## Bi1 Fe1 K1 La1 O6 (C2/c, monoclinic)
r2SCAN+U results
total magnetic moment per atom: 0.00 μB per atom

## ordered Na2.5Li0.5Bi (P-6m2, hexagonal)
r2SCAN+rVV10 results
total magnetic moment per atom: 0.00 μB per atom

## La2 Lu1 Mn1 O6 (P2_1/c, monoclinic)
PBE results
total magnetic moment per atom: 0.00 μB per atom

## Ba3Sb (Pm-3m)
PBE results
total magnetic moment per atom: 0.00 μB per atom

## Li1 O6 Re2 (P4_2/mnm, tetragonal)
r2SCAN results
total magnetic moment per atom: 0.00 μB per atom

## Cr1 Si1 Zr1 (P4/nmm, tetragonal)
PBE results
total magnetic moment per atom: 0.00 μB per atom

## Cu1 Mn6 Sb6 (P-62m, hexagonal)
r2SCAN results
total magnetic moment per atom: 1.75 μB per atom

## Nb1 Si1 Ti1 (I4/mmm, tetragonal)
r2SCAN results
remark: the magnetic order is undecided
total magnetic moment per atom: 0.16 μB per atom

## Ba1 O5 Sc2 Y1 (P4/mmm, tetragonal)
PBE results
total magnetic moment per atom: 0.00 μB per atom

## Bi2 Cl1 F6 Rb1 (P-3m1, trigonal)
HSE06 results
total magnetic moment per atom: 0.00 μB per atom

## I1 La1 O1 (P4/nmm, tetragonal)
r2SCAN results
total magnetic moment per atom: 0.00 μB per atom

## Cr1 Nb1 O6 Sr2 (I4/m, tetragonal)
r2SCAN+rVV10 results
total magnetic moment per atom: 0.00 μB per atom

## V2CoBe3 (R-3m)
r2SCAN results
total magnetic moment per atom: 0.44 μB per atom

## K2NaYF6 (P21/c)
r2SCAN results
total magnetic moment per atom: 0.00 μB per atom

## Co1 In1 Li2 O4 (P2/c, monoclinic)
r2SCAN+U results
total magnetic moment per atom: 0.00 μB per atom

## Ba1 Fe2 La1 O6 (P4/mmm, tetragonal)
r2SCAN+U results
total magnetic moment per atom: 0.00 μB per atom

## Ca4 I10 Pb3 Te2 (P-3m1, trigonal)
r2SCAN+rVV10 results
total magnetic moment per atom: 0.00 μB per atom

## Fe1 H1 Ni1 O4 (Pc, monoclinic)
r2SCAN+rVV10 results
total magnetic moment per atom: 0.00 μB per atom

## Au1 Cs2 Ni1 O4 (C2/m, monoclinic)
r2SCAN+U results
remark: the magnetic order is undecided
total magnetic moment per atom: 0.12 μB per atom

## LiSr2Mg2N3 (C2/c)
PBE results
total magnetic moment per atom: 0.00 μB per atom

## Ba1 Bi2 Mn2 (I4/mmm, tetragonal)
r2SCAN results
total magnetic moment per atom: 0.00 μB per atom

## As1 Hf2 Te1 (R3m, rhombohedral)
r2SCAN results
total magnetic moment per atom: 0.00 μB per atom

## Cs2In3As (P6/mmm)
r2SCAN+rVV10 results
total magnetic moment per atom: 0.00 μB per atom

## Be2 Co2 Pd1 (I4/mmm, tetragonal)
r2SCAN results
remark: the magnetic order is undecided
total magnetic moment per atom: 0.61 μB per atom

## MnV5O6 (C2/m)
PBE+U results
remark: the magnetic order is undecided
total magnetic moment per atom: 0.00 μB per atom

## Na2NiAlO4 (C2/m)
r2SCAN+U results
total magnetic moment per atom: 0.00 μB per atom

## La1 Na1 O6 V2 (P4mm, tetragonal)
r2SCAN+U results
total magnetic moment per atom: 0.00 μB per atom

## Y8Rh3Si8 (Pm)
r2SCAN results
total magnetic moment per atom: 0.10 μB per atom

## Mn1 Ni2 Se3 (P-6m2, hexagonal)
r2SCAN+rVV10 results
total magnetic moment per atom: 0.00 μB per atom

## jalpaite (Ag3CuS2)
r2SCAN results
total magnetic moment per atom: 0.00 μB per atom

## K4 Pd1 Sn4 (F-43m, cubic)
r2SCAN results
total magnetic moment per atom: 0.00 μB per atom

## S4 Ta2 Zn1 (Pnnm, orthorhombic)
r2SCAN results
total magnetic moment per atom: 0.00 μB per atom